First-principles data

[AM05] CuFeRh2F12 [P-1]: magnetic moment = 0.44 μB per atom
[DFT-LDA] VNbO5 [Cm, No. 8]: electron effective mass = 1.21 electron masses
[PBE0] normal spinel SnMg2O4 [Fd-3m, No. 227]: theoretical smallest direct gap = 4.252 eV
[DFT (PBE)] FeS, sheet (remark: without LO-TO splitting): highest zone-center phonon = 404 cm⁻¹
[rev-vdW-DF2] BiFeO3 [P4mm], -0.8% biaxial strain in the (001) plane (remark: doubtful): hole mass (harmonic mean over directions) = 1.692 m_e
[r2SCAN meta-GGA] TiO2 [P3121] (remark: without LO-TO splitting): highest zone-center phonon = 957 cm⁻¹; vs experiment: TiO2 (rutile, P42/mnm): highest zone-centre phonon 24.78 THz (B2g mode, Raman scattering)
[r2SCAN meta-GGA] In2TeN [Imma]: density = 5.380 g/cm³, mean distance to the nearest neighbour = 2.409 Å, lattice constant a = 6.440 Å, lattice constant b = 6.997 Å, lattice constant c = 10.17 Å, mean distance from the N site to its 2 nearest neighbours = 2.218 Å
[DFT (PBEsol)] VNiSi [F-43m], +1.12% shear strain between [001] and [110]: theoretical band gap = 0.00 eV
[PBE+D3(BJ)] AlBN2 [P-6m2, No. 187], under an applied pressure of 1.5 GPa: volume = 11.6 Å³ per atom
[DFT (PBEsol)] CuCoNi2 [P-6m2]: volume = 10.6 Å³ per atom
[PET-OMAD-S (machine-learned potential)] SnZrNbSe6, sheet: mean in-plane Young's modulus of the sheet = 46.44 N/m
[MACE-MPA-0 (machine-learned potential)] GaIn2YO6 [P-6m2, No. 187]: bulk modulus = 146 GPa
[DFT (PBEsol)] SiHfO4 [P4/nbm, No. 125]: static dielectric constant = 16.3; vs experiment: SiHfO4 (amorphous): static permittivity 15
[PET-OMat-S (machine-learned potential)] SnCu4N4 [P-43m, No. 215] (remark: without LO-TO splitting): highest zone-center phonon = 572 cm⁻¹
[r2SCAN meta-GGA] NiCo2RuSi8 [Pmmm, No. 47], shear strain of +2.4% between the [010] and [100] directions: density of states within about 0.4 eV of the Fermi level = 0.310 states/eV per atom
[LDA+U] LiNbO3-type ZnGeO3 [R3c]: theoretical band gap = 1.97 eV
[PBE0] PtZrGe [F-43m, No. 216], under an applied pressure of 2 GPa: theoretical band gap = 2.35 eV
[DFT (PBEsol)] AuCu2Ag [P3m1, No. 156], under biaxial strain of -2.4% in the (10-10) plane (remark: doubtful): strain normal to the (10-10) plane = 3.090 %
[SevenNet-l3i5 (machine-learned potential)] Hg4TeSeS2 [Cm, No. 8]: formation energy = -0.14 eV per atom
[HSE06 hybrid DFT] GeSiN2O [Cm, No. 8]: theoretical band gap = 5.21 eV
[DFT (PBE)] TiTaV2C4 [P2/c, No. 13], under biaxial strain of +0.75% in the (100) plane: volume = 10.0 Å³ per atom
[DFT (PBEsol)] Ga2InScO6 [Cm, No. 8], under biaxial strain of +1% in the (001) plane (remark: doubtful): hole mass (harmonic mean over directions) = 4.787 m_e
[DFT (PBE)] TaTiSi2 [Cmmm]: volume = 15.3 Å³ per atom
[PET-OMat-S (machine-learned potential)] NbGaCu4O8 [I-4m2, No. 119]: volume = 12.1 Å³ per atom